Calculated properties

MoNb2Te6 (C2/m), under biaxial strain of +1% in the (100) plane, other dimensions fixed | rev-vdW-DF2 | E_strain: 1.300 meV atom⁻¹ | half-trace of the in-plane stress tensor (compression negative): 0.947 GPa
Cu2La2Ba2Se3S3 (Pm), under biaxial strain of +4.5% in the (001) plane, other dimensions fixed | r²SCAN | E_strain: 35.94 meV atom⁻¹ | half-trace of the in-plane stress tensor (compression negative): 4.117 GPa
Mg2CdZn4O7 (R3m), -4.5% uniaxial strain along [0001] | MACE-MPA-0 (machine-learned potential) | E_strain: 14.03 meV atom⁻¹ | tension-positive uniaxial stress: -7.304 GPa
CuAu-ordered Ga2PAs, ε_biax = -2% in the (001) plane | GGA-PBEsol | E_strain: 7.389 meV atom⁻¹ | half-trace of the in-plane stress tensor (compression negative): -2.746 GPa
C2H4O2SSe (Pc), -2% axial strain in the [010] direction | r2SCAN+D3(BJ) | E_strain: 0.334 meV atom⁻¹ | tension-positive uniaxial stress: -0.464 GPa
LiNbO3-type TiMgO3, ε_biax = -2% in the (0001) plane | PET-MAD-S 1.6 (machine-learned potential) | E_strain: 9.827 meV atom⁻¹ | half-trace of the in-plane stress tensor (compression negative): -7.966 GPa
A15 PdV3 (Pm-3n), applied [110]–[001] shear of +2.4% | MEAM (force field) | E_strain: 1.654 meV atom⁻¹ | σ_shear: 1.540 GPa
Hg3Zn4Se3Te4 (R3m), ε_biax = +1% in the (0001) plane | r²SCAN | E_strain: 1.434 meV atom⁻¹ | half-trace of the in-plane stress tensor (compression negative): 0.812 GPa
MoHf4Si3 (I4/mcm), ε_biax = +1.6% in the (110) plane | r²SCAN (remark: doubtful) | E_strain: 9.552 meV atom⁻¹
CdPb4S3Se2 (I4/mmm), +1.2% axial strain in the [001] direction | PET-OMat-S (machine-learned potential) | E_strain: 0.913 meV atom⁻¹ | tension-positive uniaxial stress: 0.859 GPa
θ-TaN, applied [1-100]–[11-20] shear of +4.5% | PET-OMat-S (machine-learned potential) | E_strain: 15.45 meV atom⁻¹ | σ_shear: 10.16 GPa
AlGaIn2Sb4 (Amm2), ε_biax = -0.5% in the (001) plane | GGA-PBEsol | E_strain: 0.360 meV atom⁻¹ | half-trace of the in-plane stress tensor (compression negative): -0.346 GPa
Al5Cu3NiRh (P4mm), ε_biax = +1% in the (100) plane | GGA-PBEsol (remark: doubtful) | E_strain: 1.220 meV atom⁻¹
InGaP2 (P3m1), -4.5% biaxial strain in the (0001) plane | r²SCAN | E_strain: 54.02 meV atom⁻¹ | half-trace of the in-plane stress tensor (compression negative): -8.835 GPa
GaIn3As2Sb2 (Pmm2), ε_biax = -1.5% in the (001) plane | GGA-PBEsol | E_strain: 3.079 meV atom⁻¹ | half-trace of the in-plane stress tensor (compression negative): -1.101 GPa
TlSe-type InGaSe2 (I4/mcm), +2.4% biaxial strain in the (001) plane | PET-OMat-S (machine-learned potential) | E_strain: 4.077 meV atom⁻¹ | half-trace of the in-plane stress tensor (compression negative): 0.965 GPa